Crystal  Space group  System  Theory  Result
wolframite-type MgWO4  P2/c  +2% biaxial strain in the (001) plane  r²SCAN  lowest optical phonon at the zone centre (negative if imaginary) 90.33 cm⁻¹
CuAlO2  Pna21  -  HSE06  lowest optical phonon at the zone centre (negative if imaginary) 42.89 cm⁻¹
SrCa3Sn2O8  No. 6  -  rigid-ion Morse (force field)  lowest optical phonon at the zone centre (negative if imaginary) 91.23 cm⁻¹
Ba2SrAl2AsP3  Cm  -  SevenNet-0 (machine-learned potential)  lowest optical phonon at the zone centre (negative if imaginary) 50.39 cm⁻¹
Hg4SSe2Te  Pmm2  -  Stillinger-Weber (force field)  lowest optical phonon at the zone centre (negative if imaginary) 40.37 cm⁻¹
Cd2STe  No. 156  -  r²SCAN  lowest optical phonon at the zone centre (negative if imaginary) 23.25 cm⁻¹
VPd7  I4/mmm  +2% uniaxial strain along [110], other dimensions held  GFN1-xTB (tight binding)  lowest optical phonon at the zone centre (negative if imaginary) 81.99 cm⁻¹
MgZn5S4Te2  No. 156  -  r²SCAN  lowest optical phonon at the zone centre (negative if imaginary) 25.39 cm⁻¹; mean lattice thermal conductivity at 300 K 6.077 W/(m K); lattice thermal conductivity across the c axis at 300 K 7.176 W/(m K); mean lattice thermal conductivity at 300 K with a single isotope of each element 6.263 W/(m K)
ZrCu4Sn  No. 216  -  PBEsol  lowest optical phonon at the zone centre (negative if imaginary) 82.58 cm⁻¹
Pb3CdSSe3  No. 44  +1% biaxial strain parallel to (001), zero out-of-plane strain  r2SCAN+rVV10  lowest optical phonon at the zone centre (negative if imaginary) 17.75 cm⁻¹
RbNaCdO2  C2/m  -  r²SCAN  lowest optical phonon at the zone centre (negative if imaginary) 49.14 cm⁻¹
orthorhombic InVO4  -  (100) biaxial strain, ε = +1.5%  PBEsol  lowest optical phonon at the zone centre (negative if imaginary) 103.5 cm⁻¹; mean electronic relative permittivity 4.135; long-wavelength refractive index (mean over directions) 2.033
SrPdSb  No. 187  uniaxial strain ∥ [1-100]: +2%  rev-vdW-DF2  lowest optical phonon at the zone centre (negative if imaginary) 85.21 cm⁻¹
Mg2SiGeP4  No. 82  -  SG4  lowest optical phonon at the zone centre (negative if imaginary) 102.1 cm⁻¹
MgZn3S4  P-43m  -  r2SCAN+D4  lowest optical phonon at the zone centre (negative if imaginary) 91.26 cm⁻¹; mean electronic relative permittivity 4.970; long-wavelength refractive index (mean over directions) 2.229; birefringence (extraordinary less ordinary index) 0.000
Au2B2STe2Se  No. 5  -  PET-MAD-S 1.6 (machine-learned potential)  lowest optical phonon at the zone centre (negative if imaginary) 14.65 cm⁻¹